Simulation summary

ordered Hf0.5Zr0.5O2 (Pc, monoclinic), Ge_Hf center, net spin 0 μB at charge 0 and 1 μB at charge -1
functional: DD-r²SCAN
remark: one charge is never the lowest (negative U); such values missed their lab check
vertical electron photoionization energy of the defect in charge state -1: 3.75 eV

phosphosilicate glass with one P to eight Si (modelled as Si32P4O74), reaction P-O + HBr → P-Br + H-O of one molecule with one P-O bond, at one 1.55 Å bond picked as typical, with the attacked P bonded to 4 O, and the leaving O to 1 P and 1 Si at an angle of 152° to the bond
functional: r²SCAN+rVV10
remark: this method missed its lab check on reaction energies; the glass is a bond-switching model
ΔrG at 25 °C and gas partial pressures of 1 bar each: 1.80 eV
ΔrG at 400 °C and gas partial pressures of 1 bar each: 2.42 eV
ΔrG at 900 °C and gas partial pressures of 1 bar each: 3.21 eV

the reaction SiH2Cl2* → SiHCl2* + H* on Ru/Si-terminated CsCl-type RuSi(110) precovered with 16.5 Ru per nm², 0.97 nm² cell
functional: RPBE//rev-vdW-DF2
remark: the surface itself rearranges; the program warned about an electronic state; no saddle was found on the path; further bonds break past the saddle; the top lies below the separated reactants or products
apparent barrier along the proposed path, referenced to the gas-phase reactant: 0.10 eV

clean β-Si3N4(0001) slab, C atom (bonded to 3 H and Si; one of 2 alike) of intact adsorbed SiMe2(NMe2)2, coverage 0.67 per nm²
functional: r²SCAN ΔSCF on r²SCAN+rVV10 geometries
remark: its lab check passed, but had no case like this; the surface is metastable, as it has a lower form; at best metastable, as a reacted form is lower
EB(C 1s) (adsorbate-free surface E_vac = 0, calibrated to one experimental line): 290.32 eV

beta-Ga2O3 (C2/m), Br on O's site, threefold (two octahedral Ga neighbors) O site, charge +1, no free-carrier scattering, 1e20 defects/cm³
functional: PBEsol (partly with r²SCAN force constants) + T-matrix and Boltzmann transport
remark: the same calculation in r2SCAN missed its lab check on dopants that give free carriers; the defect's scattering is probably a little low
mode-averaged phonon-defect scattering rate at 1.5 THz with only the interatomic force constants (IFCs) perturbed: 2.6 ns⁻¹
mode-averaged phonon-defect scattering rate at 2 THz with only the interatomic force constants (IFCs) perturbed: 19 ns⁻¹
mode-averaged phonon-defect scattering rate at 3 THz with only the interatomic force constants (IFCs) perturbed: 50 ns⁻¹
mode-averaged phonon-defect scattering rate at 4 THz with only the interatomic force constants (IFCs) perturbed: 78 ns⁻¹
mode-averaged phonon-defect scattering rate at 6 THz with only the interatomic force constants (IFCs) perturbed: 83 ns⁻¹

initially bare hexagonal La2O3(0001) after adsorption of 11.6 HBr per nm², 1.20 nm² cell
functional: HSE06//r²SCAN+rVV10
remark: a rebuilt layer, which a real surface needn't reach
valence band edge of the top half of the slab, referenced to the vacuum level: -7.57 eV
vacuum-referenced CBM projected on the upper half of the slab: -2.99 eV

In-Ga-Zn oxide (amorphous, 2:1:3 metal atomic ratio), Zn atom (bonded to 5 O at 2.00 to 2.25 Å), defect-free, quenched sample 6
functional: HSE06 on r²SCAN geometries
remark: such values missed their lab check; a learned potential made the glass
⁶⁷Zn NMR quadrupolar coupling parameter C_Q: 18.5 MHz

amorphous In-Zn oxide (In:Zn = 1:5), O atom (bonded to 1 In and 3 Zn at 1.89 to 2.19 Å), defect-free, quenched sample 6
functional: HSE06 on r²SCAN geometries
remark: such values missed their lab check; a learned potential made the glass
¹⁷O QCC (C_Q): 2.40 MHz

bixbyite In2O3 (Ia-3, cubic), Os_In center, charge +1, spin 1, on the In site with 6 O at a mean 2.18 Å, about Ci symmetry, nucleus: In with 6 O at 2.12 to 2.29 Å, 3.36 Å from the atom with the most spin, mean of 2 alike
functional: HSE06
NQCC of ¹¹⁵In: 163 MHz
ηQ: 0.72
∫(ρ↑ − ρ↓) dV over the atom's Voronoi cell: 0.012 electrons
atomic s spin population ρs (PAW sphere): 0.008 electrons
atomic p spin population ρp (PAW sphere): 0.005 electrons
d-projected spin magnetization within the atom's PAW sphere: 0.001 electrons

regular Si–O bond near the a-HfO2/a-SiO2 interface (model 2), 0.7 Å into the amorphous SiO2 from interface 1, total charge 0, reaction: Si-O + H2 → Si-H + H-O
functional: HISS
remark: one path at one site in one model; not checked against measurements
forward barrier height: 2.79 eV
reverse reaction barrier: 0.74 eV
total-energy change from initial to final state: 2.05 eV

amorphous indium gallium oxide with an atomic In:Ga ratio of 1:5, O atom (neighbours Ga at 1.83 Å (which has 5 O), Ga at 1.89 Å (4 O), Ga at 1.99 Å (6 O)), defect-free, quenched sample 2, 1 eV broadening, energy scale calibrated to ZnO's measured peak
functional: r²SCAN with a full core hole
remark: such values missed their lab check; a learned potential made the glass
O K-edge absorption threshold (taken at a cross-section of 0.25 Mb): 532.72 eV
centroid energy of the O K-edge absorption spectrum between 528 and 548 eV: 539.11 eV
O K-edge XAS peak position (1st of 3 peaks): 534.5 eV
position of the 2nd of 3 oxygen K-edge absorption peaks: 539.4 eV
energy position of peak 3 of 3 in the O K-edge absorption spectrum: 544.3 eV

TiO2 (P4_2/mnm, tetragonal), decohesion between adjacent (111) planes, rutile-type structure, a corrugated cut whose sides interlock by 0.24 Å, with O outermost on both sides
functional: HSE06 on r²SCAN geometries
remark: not checked against measurements; may depend on the slab's thickness; the clean faces are a reconstruction, which may need heat to form
work of cleavage into two relaxed (1×1) surfaces: 2.20 J m⁻²

amorphous In-Zn oxide (In:Zn = 2:1), In atom (bonded to 5 O; 2.83 Å from the defect) at an O vacancy (charge +2; the missing O was bonded to 3 In and 1 Zn; nearest metals In at 2.3 Å, In at 2.5 Å, In at 2.6 Å, In at 2.8 Å and Zn at 2.9 Å)
functional: r2SCAN
remark: not checked against measurements; a learned potential made the glass; includes a lasting rearrangement of the glass; without the cell's charged background, about 0.2 eV higher per unit of positive charge; with the core hole its sign may differ
initial-state In 1s core-level shift (CLS) from the mean In binding energy in the defect-free film: -0.03 eV
initial-state ΔBE(In 1s) vs. the same atom without the defect: -0.41 eV

the reaction Co(acac)3* → Co(CH3C(O)CHC(CH2)O)(acac)2* + H* on Si-terminated CoSi2(111) precovered with 6.1 H per nm², 1.49 nm² cell, acac: acetylacetonate
functional: r²SCAN+rVV10//rev-vdW-DF2
remark: the same calculation in rev-vdW-DF2 missed its lab check on clean surfaces' barriers; any barrier to entering the layer is left out
ETS relative to the gas-phase reactant: -0.05 eV

bare, unpassivated (0001) surface of the α polymorph of Al2O3, C atom (bonded to 3 H and N; C-N 1.45 Å; one of 8 alike) of intact adsorbed Ta(NMe2)5, coverage 0.73 per nm²
functional: r²SCAN+rVV10
remark: partly dissociated, with a bond stretched by over 18%; at best metastable, as a reacted form is lower
minimum C–H bond length: 1.10 Å
longest C–H bond: 1.11 Å
height relative to the topmost heavy atom of the surface before adsorption: 2.5 Å

baddeleyite-type HfO2, N_O–N_O pair, on the O site with 3 Hf neighbours at a mean 2.08 Å and the O site with 3 Hf neighbours at a mean 2.08 Å, net spin 1 μB at charge +1 and 0 μB at charge 0
functional: HSE06 + one-dimensional multiphonon theory
remark: it has rearranged away from the named sites; one charge is never the lowest (negative U); the host also self-traps holes; from an extrapolated curve; depends on where the coupling is taken; such values missed their lab check badly, and real capture can be far faster
σp (direct multiphonon, 300 K, q = 0): 3.8e-19 cm²
σp (direct multiphonon, 150 K, q = 0): 4.3e-20 cm²
σp (direct multiphonon, 450 K, q = 0): 2.2e-18 cm²
nonradiative hole capture coefficient at 300 K, direct multiphonon emission, for a centre initially in charge state 0: 2.5e-12 cm³/s
activation energy of the hole capture cross section near 300 K for charge state 0: 0.11 eV

rock-salt MgO with 1 B and 1 Li on Mg sites in a 16-formula-unit supercell, lowest arrangement found, stress-free, space group Cm, pseudocubic axes a ≤ b ≤ c
functional: LDA
remark: not checked against measurements; includes local shifts around the defects
polar displacement parallel to a averaged over magnesium sites: 0.020 Å
mean polar off-centring of magnesium along the b axis: 0.020 Å
mean Mg polar displacement along the c axis: 0.040 Å
ionic contribution to the polarization based on formal charges: 24.9 μC/cm²

reaction Rh(C2H4)2(acac)* + H* → Rh(C2H4)2* + Hacac* on Rh(100), Hacac: acetylacetone (enol), acac: acetylacetonate
functional: optB88-vdW//rev-vdW-DF2
remark: this method puts whole depositions too far uphill
reaction energy E_rxn, non-interacting separate adsorbates: -0.71 eV

SiO2(101) (α-cristobalite, 4.9 single silanols/nm²), band of the O-H stretch of weakly hydrogen-bonded OH bonded to Si (one mode per cell) at the reacting site after the step O-SiMe3* + GaMe3 → O-GaMe2* + SiMe4 (earlier: SiMe3(NMe2) binds at O-H and loses NMe2 as HNMe2), 1.6 nm² cell
functional: r²SCAN+rVV10
remark: the product may have lower forms
average length of the bonds undergoing the stretching vibration: 0.971 Å
axial component of the bond's Cartesian interatomic force constant: 45.9 eV/Å²
HB length (H...O): 2.24 Å

reaction Cu(acac)2* + H* → Cu(acac)* + Hacac* on Al/Cu-terminated η2-CuAl(001) (axes b < c < a), Hacac: acetylacetone (enol), acac: acetylacetonate
functional: optB88-vdW//rev-vdW-DF2
remark: this method puts whole depositions too far uphill
reaction energy E_rxn, non-interacting separate adsorbates: -0.91 eV

the reaction SiHCl3* → SiHCl2* + Cl* on Si-terminated tetragonal MoSi2(112) precovered with 3.6 (Cp) per nm², 1.65 nm² cell
functional: harmonic transition-state theory on rev-vdW-DF2
remark: this method missed its lab check on clean surfaces' barriers; the barrier may be too high, as the path starts above the reactants' lowest state; the layer rearranges into a higher form than its reference, and a lower one may exist; the search may have missed a lower arrangement of the layer; DFT didn't follow the whole path
200 °C forward rate constant, log10(k/s⁻¹): -7.5
300 °C forward rate constant, log10(k/s⁻¹): -4.1
400 °C forward rate constant, log10(k/s⁻¹): -1.8
log10(sr) at 300 °C, with sr the reactive sticking coefficient without blocking by the layer: -17.6

Al (Fm-3m, cubic), randomly distributed Cu_Al substitutional defects, 25.0 per 100 lattice sites
functional: r²SCAN on PBEsol geometries
estimated relative weight of Al states in the Fermi-level PDOS: 51 %
estimated relative weight of Cu states in the Fermi-level PDOS: 49 %

Al-site Zr at the [1-10] symmetric tilt Σ3 (112) grain boundary in CsCl-type RhAl, substituting on the most compressed Al site, one solute atom per 0.87 nm²
functional: r2SCAN
remark: not checked against measurements
segregation energy relative to a substitutional site in bulk RhAl (negative = favorable segregation): -0.34 eV

NiSi2 (Fm-3m), Mo on Ni's site, rich limits set by the pure elements or spontaneous vacancies, ignoring other compounds
functional: PBEsol on r²SCAN geometries
remark: not checked against measurements
dissolution energy of Mo from bulk Mo (Ni-rich): 1.67 eV
dissolution energy of Mo from bulk Mo (Si-rich): 0.31 eV